Simulation summary

Cu2Sc2O5(110) slab (Pna2_1) by r²SCAN+U -> surface energy 1.18 J/m2
Y3CuSiSe7(10-10) slab (P6_3), alt. termination by DFT-r2SCAN -> surface energy 0.60 J/m2